Computed values

| Crystal | Space group | Functional | Result |
|---|---|---|---|
| LuNiGe2 | #71 | r2SCAN meta-GGA | interband contribution to ε2 at 3 eV 15; interband contribution to ε2 at 5 eV 11 |
| Mg2Pd2In | #127 | r2SCAN meta-GGA | interband contribution to ε2 at 0.5 eV 100; interband contribution to ε2 at 0.75 eV 41; interband contribution to ε2 at 1 eV 29; interband contribution to ε2 at 1.25 eV 20; interband contribution to ε2 at 1.5 eV 14; interband contribution to ε2 at 2 eV 9.9 |
| CeFe2P2 | #139 | r2SCAN meta-GGA | interband contribution to ε2 at 3 eV 9.7; interband contribution to ε2 at 5 eV 11 |
| Sc5ZrRu4 | #123 | r2SCAN meta-GGA | interband contribution to ε2 at 3 eV 13; interband contribution to ε2 at 5 eV 11 |
| Ag2GeP2 | #122 | r2SCAN meta-GGA | interband contribution to ε2 at 3 eV 20; interband contribution to ε2 at 5 eV 10 |
| HfPdCuZn | #216 | r2SCAN meta-GGA | interband contribution to ε2 at 3 eV 10; interband contribution to ε2 at 5 eV 11 |
| CaMg3Sn2 | #12 | r2SCAN meta-GGA | interband contribution to ε2 at 3 eV 18; interband contribution to ε2 at 5 eV 4.0 |
| Ni2RhGe | #123 | r2SCAN meta-GGA | interband contribution to ε2 at 0.5 eV 66; interband contribution to ε2 at 0.75 eV 48; interband contribution to ε2 at 1 eV 57; interband contribution to ε2 at 1.25 eV 49; interband contribution to ε2 at 1.5 eV 41; interband contribution to ε2 at 2 eV 31 |
| TaNb4W3 | Pmna | r2SCAN meta-GGA | interband contribution to ε2 at 3 eV 20; interband contribution to ε2 at 5 eV 23 |
| Hf3MoZn2 | #65 | r2SCAN meta-GGA | interband contribution to ε2 at 0.5 eV 59; interband contribution to ε2 at 0.75 eV 43; interband contribution to ε2 at 1 eV 30; interband contribution to ε2 at 1.25 eV 23; interband contribution to ε2 at 1.5 eV 20; interband contribution to ε2 at 2 eV 19 |
| LaHfAs2 | R-3m | r2SCAN meta-GGA | interband contribution to ε2 at 3 eV 9.5; interband contribution to ε2 at 5 eV 11 |
| La3Au4Zn4 | #71 | r2SCAN meta-GGA | interband contribution to ε2 at 3 eV 6.5; interband contribution to ε2 at 5 eV 7.4 |
| ZrTaSi | #62 | r2SCAN meta-GGA | interband contribution to ε2 at 3 eV 14; interband contribution to ε2 at 5 eV 10 |
| YRhSn2 | #63 | r2SCAN meta-GGA | interband contribution to ε2 at 0.5 eV 26; interband contribution to ε2 at 0.75 eV 32; interband contribution to ε2 at 1 eV 21; interband contribution to ε2 at 1.25 eV 26; interband contribution to ε2 at 1.5 eV 22; interband contribution to ε2 at 2 eV 18 |
| Rh5SnAs | P4/mmm | r2SCAN meta-GGA | interband contribution to ε2 at 3 eV 13; interband contribution to ε2 at 5 eV 6.8 |
| RaLa2Mn2O7 | #139 | r²SCAN+U | interband contribution to ε2 at 3 eV 1.2; interband contribution to ε2 at 5 eV 1.9 |